r2SCAN+rVV10 predicts that Mg2 Si2 Te1 Y2 in R-3m has an atomic volume of 24.7 Å³/atom.
r2SCAN+rVV10 gives Cl5 La5 O13 Th1 W2 in P-1 an atomic volume of 15.6 Å³/atom.
r2SCAN gives As1 Bi1 O5 Si1 in P21 an atomic volume of 16.7 Å³/atom.
r2SCAN+U predicts that K3MoO5 in P63mc has an atomic volume of 19.6 Å³/atom.